Simulation summary

SevenNet-l3i5 (machine-learned potential) predicts that stishovite (SiO2) (space group P42/mnm) has an energy relative to the C2/c structure of 194.8 meV/atom.